Simulation summary

## (001) Sc5TiIn6 surface (space group No. 71), 6.6 Å slab
r2SCAN results
density of electronic states g(E) within roughly 0.2 eV on either side of the Fermi level: 0.860 states/eV per atom
DOS spin polarization near EF: 4.44 %
largest local spin magnetic moment μ_spin: 1.522 μ_B

## Ta4FeRh, film, in (101) orientation,, ca. 8 Å thick
LDA results
density of electronic states g(E) within roughly 0.2 eV on either side of the Fermi level: 1.151 states/eV per atom